Calculated properties

Calculations on TiSi3Ge4 (space group P-43m, no. 215) with GFN1-xTB (tight binding) yield a Hill-averaged shear modulus GH of 21.17 GPa, a Hill-averaged Young's modulus of 57.45 GPa, an elastic stiffness coefficient c11 of 89.06 GPa, an elastic stiffness coefficient c12 of 55.72 GPa and an elastic stiffness coefficient c44 of 24.84 GPa.
Calculations on HgPbSe2 (mercury lead selenide) (space group P3m1, no. 156) with LAK yield a CBM effective mass of 0.17 m₀.
With PBE0@PBE, we obtain for α-PbF2 (space group Pnma) (+3.6% biaxial strain in the (001) plane, other dimensions held) a calculated band-gap energy of 6.4 eV. As measured, unstrained PbF2 (cubic, Fm-3m) has a band gap of 5.0 eV.
With DFT-PBEsol, we obtain for BaSnO2S (space group P4/mmm) (remark: doubtful) a DOS near EF (about ±0.2 eV) of 0.097 states/eV per atom.